Within DFT-r2SCAN, CdBiO2I in I4mm, #107 is found to have an E_f of -1.17 eV/atom.
Within DFT-PBEsol, MnFe7N2 in I4/mmm, #139 (remark: doubtful) is found to have an E_f of -0.12 eV/atom.